First-principles data

formula & symmetry & system & theory & density of states within about 0.4 eV of the Fermi level [states/eV per atom] \\
\hline
orthorhombic Sr2PdCu3Sn4 & C222, #21 & zirconium on the strontium site, 1 of 6 replaced & vdW-DF2 & 0.446 \\